formula	space group	system	theory	strain energy [meV atom⁻¹]	average of the two in-plane principal stresses (tension taken as positive) [GPa]
cubic ZnNaCs2F6	Fm-3m	+0.5% (111) biaxial strain	PET-OMAD-S (machine-learned potential)	0.161	0.340